DFT results

r²SCAN predicts that orthorhombic Ge4Y3 (space group Cmcm) has a shear modulus of 53.5 GPa, a Young's modulus of 131 GPa, a Poisson ratio of 0.23, a density of 5.97 g/cm³, a hydrostatic bulk modulus of 80.0 GPa and a universal anisotropy index of 0.11.
r²SCAN gives monoclinic IrRuY4 (space group C2/c) a volume of 25.1 Å³ per atom.